Calculations on GeBi2Sb2Se7 (space group P3m1, no. 156) with PBE yield a computed band gap of 0.15 eV.
With GW (G0W0@PBE), we obtain for tetragonal calcium chloride a computed Eg^dir of 8.410 eV. Measurements on CaCl2 (Pnnm) find a band gap of 10.5 eV (single crystal, XPS and quantum yield).
Calculations on Al2InGaO6 (space group R3, no. 146) (pressure: 2 GPa) with BLYP+D3 yield a me* of 0.28 m0.
Calculations on Ni3SO6 (space group R3) with PBEsol yield a me* of 1.81 m0.
Calculations on VHfCN (space group R3m, no. 160) ((0001) in-plane biaxial strain of -1%) with PBEsol yield a computed band gap of 0.00 eV.
Calculations on Pt3Ni3As2 (space group P-4m2, no. 115) with RPBE yield a density of states within about 0.2 eV of the Fermi energy of 1.129 states/eV per atom.
Calculations on CdZnSSe (space group P3m1) with PET-OMat-S (machine-learned potential) yield a formation enthalpy of -0.66 eV/atom.
With PBE, we obtain for Ca3SnO (space group Pm-3m, no. 221) (at the lattice parameters of Sr3SnO) a polycrystalline longitudinal sound velocity of 4.276 km/s, a polycrystalline shear wave velocity of 2.934 km/s and a Debye temperature (elastic) of 314.1 K.